Computed values

- Ru on the Ni site at the Σ11 (113)[1-10] symmetric tilt grain boundary in fluorite NiSi2, one solute atom per 0.72 nm²: RPBE (remark: not checked against measurements) energy change on moving the solute from a substitutional site in bulk NiSi2 to the most stable segregation site -0.17 eV